Simulation summary

orthorhombic CuPdPt2O6 (Cmmm) by r²SCAN+U => electron occupation of the 3d subshell per copper atom 9.2, occupied Cu 3d band centre relative to the VBM -4.51 eV, electron occupation of the 4d subshell per palladium atom 8.5, occupied Pd 4d band centre relative to the VBM -2.78 eV, electron occupation of the 5d subshell per platinum atom 7.6, occupied Pt 5d band centre relative to the VBM -4.55 eV
tetragonal LaNbSn (P4/nmm) by r²SCAN => interband imaginary permittivity ε″ at 3 eV 14, interband imaginary permittivity ε″ at 5 eV 7.9
monoclinic NiRh2Sn6 (P2_1/c) by r²SCAN => product of resistivity and electron mean free path along the least favourable axis 32.8 ×10⁻¹⁶ Ω m²
rhombohedral Sr3MgZn8 (R3m) by r²SCAN => mean atoms-in-molecules (AIM) charge on Sr 1.22 e, mean atoms-in-molecules (AIM) charge on Mg 1.30 e, mean atoms-in-molecules (AIM) charge on Zn -0.62 e
hexagonal LaCo3Cu2 (P6/mmm) by r²SCAN => average imaginary part of the interband relative permittivity (800–2500 nm) 33
ScPd2Pb (Fm-3m) by r²SCAN => mean atoms-in-molecules (AIM) charge on Sc 1.62 e, mean atoms-in-molecules (AIM) charge on Pd -0.82 e, mean atoms-in-molecules (AIM) charge on Pb 0.01 e
monoclinic Ag3Au8Al2 (P2/m) by r²SCAN => electron occupation of the 4d subshell per silver atom 9.9, Ag 4d-band center vs. E_F (occupied states) -4.53 eV, electron occupation of the 5d subshell per gold atom 9.7, Au 5d-band center vs. E_F (occupied states) -4.82 eV, electron occupation of the 3p subshell per aluminum atom 2.4, Al 3p-band center vs. E_F (occupied states) -4.47 eV
rhombohedral Li2SnBr6 (R-3) by HSE06 => calculated smallest direct gap 3.18 eV, calculated E_g^SOC 3.04 eV, calculated SOC-corrected minimum direct gap 3.04 eV